First-principles data

Sc2GeO5 (C2/c) was studied in HSE06, where its calculated bandgap equals 6.11 eV.
Within r2SCAN+rVV10, K2CdBr4 (P21) is found to have an E_f of -1.56 eV per atom.
Within r2SCAN, MoAl (P4/nmm) is found to have a bulk modulus K of 178 GPa.
Ta2VS6 (Cm) was studied in r2SCAN+rVV10, where its hole DOS effective mass equals 7.6 m0, its effective density of states for holes at T = 300 K equals 5.3e+20 cm⁻³ and its VB1–VB2 splitting in the spin channel of the VBM equals 0.00 eV.
MnIn2Se3S (P1) was studied in r2SCAN+rVV10, where its principal component of the electric field gradient at the manganese site equals -1.29 ×10²¹ V/m², its η of the EFG at Mn equals 0.28, its magnitude of the Mn quadrupole coupling constant equals 10.3 MHz, its position of the highest-frequency peak in the manganese NQR spectrum equals 3.05 MHz, its principal component of the electric field gradient at the sulfur site equals -9.01 ×10²¹ V/m² and its η of the EFG at S equals 0.61.
Within r2SCAN, VPd5As (P4/mmm) is found to have a bulk modulus K of 168 GPa.
Cs3NaCr2Br9 (P-3m1) was studied in r2SCAN+U+rVV10, where its n(Cs 5p) per atom summed over filled states equals 6.0, its barycentre of the filled part of the Cs 5p band referenced to the valence band edge Ev equals -7.66 eV, its n(Cr 3d) per atom summed over filled states equals 4.6, its barycentre of the filled part of the Cr 3d band referenced to the valence band edge Ev equals -2.79 eV, its n(Br 4p) per atom summed over filled states equals 5.6 and its barycentre of the filled part of the Br 4p band referenced to the valence band edge Ev equals -2.63 eV.
MnNi5Si (P4/mmm) was studied in r2SCAN, where its saturation magnetization equals 0.67 T and its spin polarisation at the Fermi level equals -38 %.